Calculated properties

When ordered Hf0.5Ti0.5NiGe (space group No. 160) is calculated with DFT-HSE06, the lattice parameter along the a axis is 4.039 Å, the cell length c is 19.84 Å, the volumetric mass density is 8.689 g/cm³, the ⟨dNN⟩ is 2.425 Å and the average nearest-neighbor distance around Hf (CN = 4) is 2.504 Å.
We ran optB88-vdW on SrPdCu4 (space group No. 187) and found that its N(E) within ~0.2 eV of EF is 0.279 states/eV per atom.
When strontium nickelate (space group No. 186) is calculated with DFT-HSE06, the calculated electronic band gap is 3.18 eV.
We ran rSCAN on HfTaSi2O7 (space group No. 5) and found that its N(E) within ~0.4 eV of EF is 0.251 states/eV per atom.